{"formula": "Ti2Ge5C7", "sg": "R3m, no. 160", "case": "+2.4% equibiaxial strain in (0001), other strain components zero", "xc": "DFT-PBEsol", "ε(0)": 16.8}
{"formula": "La4Se3SCl4", "sg": "Pm", "xc": "DFT-PBEsol", "remark": "doubtful", "ε(0)": 18.9}
{"formula": "LaAuO3 (lanthanum gold oxide)", "sg": "P21/m, no. 11", "xc": "DFT-PBEsol", "ε(0)": 12.4}
{"formula": "Cs2AgAs (cesium silver arsenide)", "sg": "Cmcm, no. 63", "xc": "DFT-r2SCAN", "ε(0)": 11.6}
{"formula": "AgInC4N4", "sg": "P-43m", "xc": "DFT-r2SCAN", "ε(0)": 3.4}
{"formula": "B8 magnesium telluride", "experimental value": "MgTe (β, wurtzite, P63mc): static permittivity 6.1", "xc": "AM05", "ε(0)": 19.1}
{"formula": "orthorhombic lanthanum scandate", "sg": "Pnma, no. 62", "experimental value": "static permittivity 30 (298 K)", "xc": "DFT-r2SCAN", "ε(0)": 29.9}
{"formula": "zinc metagermanate ilmenite", "case": "+2.4% equibiaxial strain in (0001), other strain components zero", "xc": "DFT-r2SCAN", "ε(0)": 17.4}